| Crystal | Case | Method | Remark | avg. bond length (stretching bonds) [Å] |
|---|---|---|---|---|
| α-cristobalite SiO2(101) with 4.9 single silanols per nm² | band of the O-H stretch of weakly hydrogen-bonded OH bonded to Ru and Si (one mode per cell) at the reacting site after the step O-Ru(EtCp)* + N2H4 → O-Ru(NHNH2)* + EtCpH (earlier: Ru(EtCp)(dmpd) binds at O-H and loses dmpd as Hdmpd; dmpd = 2,4-dimethylpentadienyl), 1.6 nm² cell | DFT (PBEsol) | the product may have lower forms | 0.992 |